Calculated properties

According to DFT-r2SCAN, tetragonal CdSn2Se3 in I4/mmm has a volume per atom of 26.1 Å³/atom.

At the rVV10 level, monoclinic ZrHfSe2Te2 in P2/m (uniaxial [100] strain of +1.5%) shows a volume per atom of 29.2 Å³/atom.